Simulation summary

crystal & space group & case & method & r2SCAN+U BTE mode-averaged phonon linewidth normalized by frequency at 300 K [%] & off-diagonal share of the phonon thermal conductivity at 300 K in an r2SCAN+U BTE calculation [%] \\
\hline
Ni₂MnO₄ & Cmmm & temperature: 300 & Boltzmann equation in r2SCAN+U & 1.41 & 1.51 \\